First-principles data

GeCSi4 [P-1]; GGA-PBE; electron band mass: 0.27 mₑ
ordered BaI1.75Cl0.25 [Pm]; DFT-LDA; electron band mass: 0.54 mₑ
ordered BeCd0.5Zn0.5Te2 [Cm]; GGA-PBEsol; electron band mass: 0.18 mₑ
ordered Hf0.75Zr0.25Se1.5S0.5, sheet; GLLB-SC; electron band mass: 0.39 mₑ
Y6Sc4InGaN12 [C2/m]; optB88-vdW; electron band mass: 0.26 mₑ
HfGe5N4O6 [Cm]; r2SCAN+rVV10; electron band mass: 0.29 mₑ
ordered Sc0.6In0.4N [Immm]; RPBE; electron band mass: 0.30 mₑ
Y3NbO7 [Cmcm]; GGA-PBE (remark: doubtful); electron band mass: 1.88 mₑ
ordered Mg0.25Zn0.75O [Amm2]; GGA-PBEsol; electron band mass: 0.22 mₑ
2H-WTe2 [P63/mmc], sheet, 1 layer; GLLB-SC; electron band mass: 0.28 mₑ
ordered AlIn0.5Ga0.5O3 [R3]; GGA-PBE; electron band mass: 0.29 mₑ
Ge2CO2 [I-4m2], sheet, N = 2 layers; SCAN; electron band mass: 0.31 mₑ